Simulation summary

Within r2SCAN, Rb2HfO2F2 in I4/mmm is found to have a K$_0$ of 65 GPa.
Within r2SCAN, Dy$_6$Ni$_{16}$Si$_7$ in Fm-3m is found to have a K$_0$ of 154 GPa.
Sc$_3$SbTe$_3$ in Pm-3m was studied in r2SCAN+rVV10, where its K$_0$ equals 62 GPa.
Cd$_6$ZnSb$_2$Te$_4$ in P2$_1$/c was studied in r2SCAN+rVV10, where its K$_0$ equals 42 GPa.
Within r2SCAN, Zr$_3$Ta$_2$C$_2$N$_2$ in P-3m1 is found to have a K$_0$ of 255 GPa.
Ba$_3$Sr$_4$Ge$_{13}$ in P3 was studied in r2SCAN, where its K$_0$ equals 46 GPa.
Within r2SCAN, Hf$_9$GeSi$_4$ in I4/mcm is found to have a K$_0$ of 146 GPa.
SnMo$_2$F$_8$ in P-1 was studied in r2SCAN, where its K$_0$ equals 16 GPa.